Simulation summary

Within PET-OMat-S (machine-learned potential), a 2D sheet of LiBr (lithium bromide) (both in-plane lattice constants changed by +3.2%) is found to have a lowest ω_opt(Γ) (< 0 if imaginary) of 62.58 cm-1.